Calculations on Y5GeSi2 in #63 with r2SCAN+rVV10 yield an E_form of -0.8 eV atom⁻¹.
With r2SCAN, we obtain for BeTi6Te2 in #189 a Drude plasma frequency calculated with r2SCAN of 1.57 eV, a 300 K resistivity of 8-nm-wide square nanowires calculated with the r²SCAN functional of 125.4 micro-ohm cm, a ρ_ph(77 K) from Ziman's formula with r2SCAN of 16.32 micro-ohm cm, a phonon-limited temperature coefficient of resistivity α (r2SCAN, 300 K) of 0.38 % per K, a Drude relaxation time at 300 K of 14.3 fs and a maximum-to-minimum directional resistivity ratio from the r²SCAN functional of 1.8.
With DD-RSH-CAM with spin-orbit coupling, we obtain for PdK2Te2 in #71 a calculated energy by which the lowest direct gap exceeds the band gap with the DD-RSH-CAM functional of 0.72 eV.
Calculations on BPO3F2 in Cc with r2SCAN yield a V/N of 11 Å3/atom.
With r2SCAN+rVV10, we obtain for TiHf3N2Cl4 in #156 an E_form of -1.9 eV atom⁻¹.
With r2SCAN, for one domain at 0 K, we obtain for MgCa2AsN in #46 a magnitude of the longitudinal piezoelectric coefficient d_33 along c of 11.5 pC/N.
Calculations on MoVNaO6 in #7 with r2SCAN yield an E_form of -2.3 eV atom⁻¹.
With r2SCAN, we obtain for Mo2NbGe in #131 a ρ_ph(300 K) along the best-conducting direction (r2SCAN) of 21.06 micro-ohm cm, a maximum-to-minimum directional resistivity ratio from the r²SCAN functional of 1.26, a ρ_ph(77 K) from Ziman's formula with r2SCAN of 2.59 micro-ohm cm, a phonon-limited temperature coefficient of resistivity α (r2SCAN, 300 K) of 0.379 % per K, a Drude momentum relaxation time at T = 300 K calculated with r²SCAN of 9.5 fs and a Drude plasma frequency calculated with r2SCAN of 4.76 eV.